Calculated properties

r2SCAN+rVV10 predicts that trigonal CaBi2O6 [No. 162] has a maximum acousto-optical figure of merit n⁶p²/(ρv³) for longitudinal sound waves of 8.10 10⁻¹⁵ s³/kg, a max. Brillouin FOM (n⁷p²/ρv) of 191 10⁻⁹ m² s/kg, a mean refractive index change per unit pressure of 2.10 10⁻³ per GPa and a highest photoelastic stress coefficient of 5.79 per TPa.
DFT-PBEsol gives BaNb7O9 [P4/mmm] a modulus of elasticity in shear of 131 GPa and a Young's modulus of 328 GPa.
r2SCAN+rVV10 gives a (010)-oriented surface of orthorhombic CaTi2SnO6 [No. 38] a specific surface energy of 1.21 J m-2.
r2SCAN+U+rVV10 gives In2V2O7 [Fd-3m] a theoretical density of 6.22 g/cc and an energy above the convex hull of competing phases of 64 meV atom⁻¹.
Boltzmann equation in r2SCAN, with Sc's mass set to 124 gives cubic Pt2Sc2O7 [No. 227] (temperature: 300, mass of: Sc, mass: 124.0) a relative coherence contribution to the lattice thermal conductivity at 300 K (BTE, r2SCAN, one element's mass changed) of 4.00 %, a four-phonon contribution to the total scattering rate of heat-carrying phonons at 300 K with one element's mass modified (BTE, r2SCAN) of 8.0 %, a phonon mean free path at 50% cumulative lattice thermal conductivity at 300 K (BTE, r2SCAN, one element's mass changed) of 162.6 nm, a lattice thermal conductivity along the a axis at 300 K from the Boltzmann transport equation in r2SCAN with the atomic mass of one element changed of 11.21 W/m·K, a κl,b (300 K, BTE, r2SCAN, mass substitution on one element) of 11.21 W/m·K and a c-axis lattice thermal conductivity at 300 K from the Boltzmann transport equation in r2SCAN with the atomic mass of one element altered of 11.21 W/m·K.
r2SCAN+rVV10 predicts that rhombohedral ScSbTe3 [No. 160] has a theoretical density of 5.86 g/cc, an energy above the convex hull of competing phases of 15 meV atom⁻¹ and a cohesive energy of 3.67 eV/atom.
DFT (r2SCAN) predicts that a (312)-oriented surface of tetragonal Mo2Si [No. 140] has a work function of 4.47 eV.
r2SCAN+rVV10 gives SeO2 [P42/mbc] an enthalpy of formation of -0.75 eV/atom. When it is measured, the formation enthalpy is -225.35 kJ/mol (298 K).